First-principles data

Ca₄GeSb (C2/c) by r2SCAN → calculated band gap with SOC 0.00 eV
Ni₉Hf₂Sb (P4/mmm) by r2SCAN → calculated band gap with SOC 0.00 eV
Ga₄AuLa₅ (P4/mmm) by r2SCAN → calculated band gap with SOC 0.00 eV
LaPd5Sn (P4/mmm) by r2SCAN → calculated band gap with SOC 0.00 eV
SnAuTe (P2₁3) by HSE06 → calculated band gap with SOC 0.00 eV
IrRhNbTi (I4̄m2) by r2SCAN → calculated band gap with SOC 0.00 eV
IrSc₃Y₃Si₂ (P6̄2m) by r2SCAN → calculated band gap with SOC 0.00 eV
Sr2PdPt2 (C2/c) by r2SCAN → calculated band gap with SOC 0.00 eV
La5AuIn2 (Pbam) by r2SCAN → calculated band gap with SOC 0.00 eV
La3IrIn (Cm) by r2SCAN → calculated band gap with SOC 0.00 eV
InAu₂Ca (Fm3̄m) by r2SCAN → calculated band gap with SOC 0.00 eV
Bi₃Au₈Ba (P3m1) by r2SCAN → calculated band gap with SOC 0.00 eV
Ba8Sn2Ge (C2/m) by r2SCAN → calculated band gap with SOC 0.00 eV
NbTa₄Zr (P3̄m1) by r2SCAN → calculated band gap with SOC 0.00 eV
Ru₃Pa (Pm3̄m) by r2SCAN → calculated band gap with SOC 0.00 eV
CoTi₄Sb₂ (I4/mcm) by r2SCAN → calculated band gap with SOC 0.00 eV